| formula | theory | d$_{TS}$(Ti-C), breaking bond [Å] | net Bader charge of the adsorbate at the transition state [e] | ZPE correction to E$_{a}$,fwd [eV] |
|---|---|---|---|---|
| surface reaction Ti(CH$_{3}$)$_{2}$(ad) → Ti(CH$_{3}$)(ad) + CH$_{3}$(ad) on Si-terminated TiSi$_{2}$(021) (C49 phase, axis order a < c < b) | rev-vdW-DF2 | 2.98 | -0.21 | -0.01 |